{"formula": "a-Ga-Zn-O (cation ratio Ga:Zn = 2:1)", "case": "Ga atom (bonded to 4 O at 1.87 to 1.94 Å), defect-free, quenched sample 6", "xc": "LAK on r2SCAN geometries", "remark": "such values missed their lab check; a learned potential made the glass", "nuclear quadrupole coupling constant C_Q of ⁷¹Ga [MHz]": 30.0}